Simulation summary

Within rev-vdW-DF2, lead substituting for bismuth in Ti₄MoBi in C2/m, no. 12 (1-in-6 replacement) (remark: doubtful: it includes the strain energy of another functional's geometry) is found to have a substitution energy of 0.13 eV.
A neutral In interstitial in ZrPdIn2 in P4/mmm (32-atom cell) was studied in r2SCAN+SOC, where its DOS within ~0.4 eV of E_F equals 0.419 states/eV per atom.
stannite-type Cu₂HgGeS₄ was studied in r2SCAN+rVV10+SOC, where its calculated maximum bandgap in the neighbourhood of the Fermi energy equals 0.260 eV and its calculated energy separation between the highest filled and lowest empty states equals 0.260 eV. Experiment gives Cu2HgGeS4 (high-temperature orthorhombic, Pmn21) a band gap of 1.6 eV.
Within r2SCAN meta-GGA, fluorine substituting for sulfur (site 1 of 4) in Bi₃InS₆ in Cmc2₁, no. 36 (1-in-24 replacement) is found to have a lattice parameter a of 11.06 Å, a b-axis length of 13.84 Å, a c-axis length of 6.700 Å, an average distance from the dopant site to its nearest neighbor of 2.041 Å and a relative variation of the volume per atom of 0.039 %.